DFT results

Within PBE+D3, rhombohedral Ga6AlP3As4 in R3m is found to have a mean atomic volume of 22.1 Å3/atom.